When the (001) surface of VAu3 in P4/nmm (13.3 Å film) is calculated with r2SCAN meta-GGA, the average nearest-neighbour interatomic distance is 2.728 angstrom, the film thickness (nucleus to nucleus) is 11.63 angstrom and the minimum nearest-neighbour distance is 2.525 angstrom.
When BaGe2Ru2(100) in No. 70 (6.3 Å slab) is calculated with r2SCAN meta-GGA, the average nearest-neighbour interatomic distance is 2.561 angstrom, the film thickness (nucleus to nucleus) is 4.763 angstrom and the minimum nearest-neighbour distance is 2.337 angstrom.
We ran r2SCAN meta-GGA on Ba3Sr(11-20) in No. 187 (6.4 Å slab) and found that its average nearest-neighbour interatomic distance is 4.337 angstrom, its film thickness (nucleus to nucleus) is 4.767 angstrom and its minimum nearest-neighbour distance is 4.263 angstrom.
When Au4LaMg2Zn(11-20) in No. 166 (11.3 Å slab) is calculated with r2SCAN meta-GGA, the average nearest-neighbour interatomic distance is 2.760 angstrom, the film thickness (nucleus to nucleus) is 9.207 angstrom and the minimum nearest-neighbour distance is 2.647 angstrom.
When the (110) surface of SrPtIn4 in Cmcm (13.2 Å film) is calculated with r2SCAN meta-GGA, the average nearest-neighbour interatomic distance is 2.867 angstrom, the film thickness (nucleus to nucleus) is 12.21 angstrom and the minimum nearest-neighbour distance is 2.662 angstrom.
When O2SnZn(010) in No. 6 (15.3 Å slab) is calculated with r2SCAN meta-GGA, the average nearest-neighbour interatomic distance is 1.995 angstrom, the film thickness (nucleus to nucleus) is 13.74 angstrom and the minimum nearest-neighbour distance is 1.883 angstrom.
When Sn2Ta(11-20) in No. 180 (8.9 Å slab) is calculated with r2SCAN meta-GGA, the average nearest-neighbour interatomic distance is 2.825 angstrom, the film thickness (nucleus to nucleus) is 8.437 angstrom and the minimum nearest-neighbour distance is 2.743 angstrom.
When the (001) surface of Na2Li2HfO4 in C2/m (6.1 Å film) is calculated with r2SCAN meta-GGA, the average nearest-neighbour interatomic distance is 2.020 angstrom, the film thickness (nucleus to nucleus) is 4.573 angstrom and the minimum nearest-neighbour distance is 1.856 angstrom.
We ran HSE06 hybrid DFT on B2Ga2InP5(11-20) in No. 160 (5.4 Å slab) and found that its average nearest-neighbour interatomic distance is 2.093 angstrom and its film thickness (nucleus to nucleus) is 4.409 angstrom.
When SrZn3(100) in No. 59 (4.3 Å slab) is calculated with r2SCAN meta-GGA, the average nearest-neighbour interatomic distance is 2.717 angstrom, the film thickness (nucleus to nucleus) is 2.127 angstrom and the minimum nearest-neighbour distance is 2.521 angstrom.
When Al6CuNiPt2(11-20) in No. 156 (8.3 Å slab) is calculated with r2SCAN meta-GGA, the average nearest-neighbour interatomic distance is 2.457 angstrom, the film thickness (nucleus to nucleus) is 6.444 angstrom and the minimum nearest-neighbour distance is 2.373 angstrom.
We ran rVV10 on a sheet of MnSnS4 in P2/m (1 layer) and found that its average nearest-neighbour interatomic distance is 2.427 angstrom, its distance between the outermost atomic planes is 2.862 angstrom, its length of lattice vector a is 3.564 angstrom and its b-axis length is 6.224 angstrom.